Computed values

hexagonal Hf<sub>3</sub>ZrNb<sub>2</sub>N<sub>6</sub> [P-6m2], neutral Nb-on-Hf antisite defect (site 2 of 2), 48-atom cell, from the pure elements / r2SCAN meta-GGA / E<sub>form</sub> 1.3 eV
cubic Ba<sub>2</sub>AlTaO<sub>6</sub> [Fm-3m], neutral O monovacancy, 40-atom cell, from the pure elements / DFT (PBEsol) / E<sub>form</sub> 6.6 eV
orthorhombic CaMg<sub>2</sub>MnSe<sub>4</sub> [Fmmm], neutral Mg monovacancy, 32-atom cell, from the pure elements / HSE06 hybrid DFT (remark: doubtful: it includes the strain energy of another functional's geometry) / E<sub>form</sub> 4.2 eV
rhombohedral W<sub>4</sub>MoS<sub>10</sub> [R3m], neutral W monovacancy (site 4 of 4), 45-atom cell, from the pure elements / optB88-vdW (remark: doubtful: it includes the strain energy of another functional's geometry) / E<sub>form</sub> 5.7 eV